DFT results

r2SCAN+rVV10 run on Ta5S8 in C2/m, no. 12 finished: average volume per atom = 18.0 Å³ per atom
r²SCAN run on CaRhSi in P4/nmm, no. 129 finished: average volume per atom = 19.5 Å³ per atom
GGA-PBEsol run on CsYHf2Zr2N6 in P-3m1 finished: average volume per atom = 13.7 Å³ per atom
GGA-PBEsol run on CsSc3HfGeN3 in Cmcm, no. 63 finished: average volume per atom = 17.8 Å³ per atom
HSEsol run on NaCu3Sn2O6 in C2/m, no. 12 finished: average volume per atom = 12.9 Å³ per atom
r²SCAN run on FeAlCrO4 in P4122, no. 91 finished: average volume per atom = 10.0 Å³ per atom
r²SCAN run on NaSc6OsBr12 in R-3 finished: average volume per atom = 28.0 Å³ per atom
r²SCAN run on Ce3ThO8 in Pm-3m, no. 221 finished: average volume per atom = 13.7 Å³ per atom